DFT results

a 4-atom Pd cluster on Ir(111), unreacted with the surface; RPBE (remark: the same calculation in r2SCAN+rVV10 missed its lab check); energy of the heaped or upright form relative to the flat-lying form 1.18 eV
amorphous SiO2 with an amorphous Hf0.5Zr0.5O2 overlayer, Zr atom (bonded to 1 H at 1.94 Å and 6 O at 2.13 to 2.67 Å; bonded to the added H; 5.5 Å into the amorphous Hf0.5Zr0.5O2 from the interface) at interstitial H (charge -2; spin moment 1 μB; 4.5 Å into the amorphous Hf0.5Zr0.5O2 from the interface) in a stack; r2SCAN ΔSCF on HSE06 geometries (remark: atoms' shifts narrowly missed their lab check; one small model of the interface; the mean of any spin-split line; includes a wider rearrangement of the stack); Zr 3d chemical shift from the average binding energy in the bulk-like region of the amorphous Hf0.5Zr0.5O2 in the absence of the defect -1.42 eV